Ru2HfGe (Fm-3m)
functional: r2SCAN
crystal density: 12.54 g/cc
energy relative to competing phases: -83 meV/atom
cohesive energy Ec: 6.40 eV per atom

GeO2 (Pbcn, #60)
functional: r2SCAN
crystal density: 6.26 g/cc
energy relative to competing phases: 26 meV/atom
cohesive energy Ec: 4.94 eV per atom
measured: GeO2 (phase not stated): cohesive energy 5.01 eV per atom (heats of formation); GeO2 (rutile, P42/mnm): density 6.277 g/cm³

cobalt hafnium nitride CoHf29N40 (C2/m, #12)
functional: r2SCAN
crystal density: 10.57 g/cc
energy relative to competing phases: 47 meV/atom
cohesive energy Ec: 7.21 eV per atom

BSI (Pca21, #29)
functional: r2SCAN+rVV10
crystal density: 4.26 g/cc
energy relative to competing phases: 62 meV/atom
cohesive energy Ec: 3.88 eV per atom

CsGaSiSe4 (I-4, #82)
functional: r2SCAN+rVV10
crystal density: 4.22 g/cc
cohesive energy Ec: 3.69 eV per atom

Li3Fe13Co32Sn14P2 (P-4m2, #115)
functional: r2SCAN
crystal density: 8.81 g/cc
energy relative to competing phases: 76 meV/atom
cohesive energy Ec: 4.29 eV per atom
total DOS at the Fermi energy: 0.18 per eV per atom

tantalum tungsten carbide Ta5W2C5 (I4/mmm, #139)
functional: r2SCAN
crystal density: 15.34 g/cc
energy relative to competing phases: 8 meV/atom
cohesive energy Ec: 8.38 eV per atom
total DOS at the Fermi energy: 0.48 per eV per atom

cobalt nickel germanide Co7NiGe16 (Fm-3m, #225)
functional: r2SCAN
crystal density: 7.70 g/cc
energy relative to competing phases: 53 meV/atom
cohesive energy Ec: 4.19 eV per atom
total DOS at the Fermi energy: 0.34 per eV per atom

GdSc22AlTe12S24 (Pm, #6)
functional: r2SCAN+rVV10
crystal density: 3.85 g/cc
energy relative to competing phases: 42 meV/atom
cohesive energy Ec: 5.30 eV per atom

TiSiSe (P4/nmm)
functional: PBEsol
crystal density: 5.45 g/cc
total DOS at the Fermi energy: 0.22 per eV per atom

NaLi15O8 (R3m)
functional: r2SCAN
crystal density: 2.09 g/cc
cohesive energy Ec: 3.89 eV per atom

Co2AuGe4 (R-3m)
functional: r2SCAN
crystal density: 9.35 g/cc
energy relative to competing phases: 47 meV/atom
cohesive energy Ec: 4.07 eV per atom
total DOS at the Fermi energy: 0.42 per eV per atom

Hg (Fm-3m, #225), no spin
functional: r2SCAN+rVV10
crystal density: 13.50 g/cc
cohesive energy Ec: 0.73 eV per atom
total DOS at the Fermi energy: 0.338 per eV per atom
measured: Hg (solid, R-3m): density 14.193 g/cm³ (234.35 K), cohesive energy 0.694 eV per atom

magnesium mercury beryllium fluoride Mg3Hg2Be5F20 (I41/a, #88)
functional: r2SCAN
crystal density: 5.01 g/cc
energy relative to competing phases: 71 meV/atom
cohesive energy Ec: 4.57 eV per atom

niobium molybdenum oxide NbMo2O8 (Cm, #8)
functional: r2SCAN+rVV10
crystal density: 4.56 g/cc
energy relative to competing phases: 32 meV/atom
cohesive energy Ec: 6.13 eV per atom
total DOS at the Fermi energy: 0.20 per eV per atom

MoTe2 (P-62c)
functional: r2SCAN+rVV10
crystal density: 7.22 g/cc
energy relative to competing phases: 20 meV/atom
cohesive energy Ec: 3.96 eV per atom
measured: MoTe2 (P63/mmc): density 7.7 g/cm³, cohesive energy 4.05 eV per atom (heats of formation)

silver tantalum nitride Ag2Ta6N5 (P-3m1, #164)
functional: LDA
crystal density: 14.71 g/cc
energy relative to competing phases: 138 meV/atom
total DOS at the Fermi energy: 0.20 per eV per atom

Mg3Al6Mo4Se6S14 (P3)
functional: r2SCAN+rVV10
crystal density: 3.69 g/cc
energy relative to competing phases: 85 meV/atom
cohesive energy Ec: 4.48 eV per atom

Y2CuSi (R3m)
functional: r2SCAN+rVV10
crystal density: 4.69 g/cc
energy relative to competing phases: 121 meV/atom
cohesive energy Ec: 4.91 eV per atom
total DOS at the Fermi energy: 0.51 per eV per atom

Cu2O3 (R-3c)
functional: r2SCAN+U
crystal density: 6.18 g/cc
energy relative to competing phases: 168 meV/atom

Sb7Te (C2/m)
functional: r2SCAN+rVV10
crystal density: 6.92 g/cc
energy relative to competing phases: 62 meV/atom
cohesive energy Ec: 2.72 eV per atom
total DOS at the Fermi energy: 0.49 per eV per atom

MgMoO4 (P-1)
functional: r2SCAN
crystal density: 2.88 g/cc
energy relative to competing phases: 26 meV/atom
cohesive energy Ec: 5.58 eV per atom

Ba6Sr4La2Cu3O6N6 (Immm, #71)
functional: PBEsol
crystal density: 5.89 g/cc
energy relative to competing phases: 50 meV/atom
total DOS at the Fermi energy: 0.29 per eV per atom

strontium lanthanum oxide SrLa2O4 (P3m1, #156)
functional: r2SCAN+rVV10
crystal density: 6.10 g/cc
energy relative to competing phases: 52 meV/atom
cohesive energy Ec: 6.60 eV per atom

Cs2CuVTe4 (C2/c), no spin
functional: r2SCAN+rVV10
crystal density: 5.13 g/cc
cohesive energy Ec: 3.33 eV per atom

bismuth thorium hafnium oxide Bi2ThHfO7 (Cmcm, #63)
functional: PBEsol
crystal density: 9.77 g/cc
energy relative to competing phases: 63 meV/atom

TlCa2Mo2ReO12 (P2/c, #13)
functional: r2SCAN
crystal density: 5.45 g/cc
energy relative to competing phases: 20 meV/atom
cohesive energy Ec: 5.65 eV per atom

Cu2Nb8O21 (C2/m)
functional: r2SCAN
crystal density: 5.87 g/cc
energy relative to competing phases: 12 meV/atom
cohesive energy Ec: 6.48 eV per atom

lithium calcium arsenide LiCaAs (P63/mmc, #194)
functional: r2SCAN+rVV10
crystal density: 3.30 g/cc
cohesive energy Ec: 3.51 eV per atom

Ca5O(PO4)3 (P63/m, #176)
functional: r2SCAN
crystal density: 3.15 g/cc
energy relative to competing phases: 27 meV/atom
cohesive energy Ec: 5.80 eV per atom

CeTh6ZrO16 (R-3m)
functional: r2SCAN
crystal density: 9.26 g/cc
energy relative to competing phases: 35 meV/atom
cohesive energy Ec: 7.83 eV per atom

HgC12F23 (P-1, #2)
functional: rev-vdW-DF2
crystal density: 2.45 g/cc
energy relative to competing phases: 396 meV/atom